At the r2SCAN+rVV10 level, the reaction Te-O + H2O → Te-OH + H-O of one molecule with one Te-O bond in amorphous TeO2 (at one 2.13 Å bond picked for a low transition state, with the attacked Te bonded to 4 O, and the leaving O to 2 Te at an angle of 112° to the bond, before the molecule comes) (remark: a learned potential made the glass) shows a Bader atomic charge Q of the attacked tellurium centre of 2.31 e and a Bader effective charge of the departing O atom of -1.16 e.